Computed values

At the r2SCAN + SOC level, BaMgAs₂ [Fmm2, orthorhombic] (remark: The undoped crystal's own electrons and holes change the coefficient by 10 μV/K or more up to 10²⁰ per cm³ at 300 K, up to 10²¹ at 600 K and up to 10²¹ at 900 K, and the second set's often at heavier doping and lower temperature too. Those values, of which some even have their sign reversed, hang on the gap, and on giving electrons and holes the same relaxation time. r2SCAN usually makes a gap too narrow. HSE06 gives these bands a gap of 0.12 eV) shows a carrier concentration n = p in the undoped material at 300 K of 1.5e+19 cm⁻³, a carrier concentration n = p in the undoped material at 600 K of 5e+19 cm⁻³ and a carrier concentration n = p in the undoped material at 900 K of 1.1e+20 cm⁻³.
At the HSE06 + SOC level, Fe2P-type Pt₂Ge shows a carrier concentration n = p in the undoped material at 300 K of 2.1e+21 cm⁻³, a carrier concentration n = p in the undoped material at 600 K of 2.1e+21 cm⁻³ and a carrier concentration n = p in the undoped material at 900 K of 2.2e+21 cm⁻³.
According to r2SCAN + SOC, KSnSb [P6₃mc, hexagonal] (remark: The undoped crystal's own electrons and holes change the coefficient by 10 μV/K or more up to 10¹⁸ per cm³ at 600 K and up to 10¹⁹ at 900 K, and the second set's often at heavier doping and lower temperature too. Those values, of which some even have their sign reversed, hang on the gap, and on giving electrons and holes the same relaxation time. r2SCAN usually makes a gap too narrow. HSE06 gives these bands a gap of 0.64 eV) has a carrier concentration n = p in the undoped material at 300 K of 7.9e+14 cm⁻³, a carrier concentration n = p in the undoped material at 600 K of 3e+17 cm⁻³ and a carrier concentration n = p in the undoped material at 900 K of 3.1e+18 cm⁻³.
At the r2SCAN + SOC level, Cu₃NbTe₃S [R3m, rhombohedral] (remark: The undoped crystal's own electrons and holes change the coefficient by 10 μV/K or more up to 10¹⁸ per cm³ at 900 K, and the second set's often at heavier doping and lower temperature too. Those values hang on the gap, and on giving electrons and holes the same relaxation time. r2SCAN usually makes a gap too narrow. HSE06 gives these bands a gap of 1.39 eV) shows a carrier concentration n = p in the undoped material at 600 K of 6.8e+15 cm⁻³ and a carrier concentration n = p in the undoped material at 900 K of 3.5e+17 cm⁻³.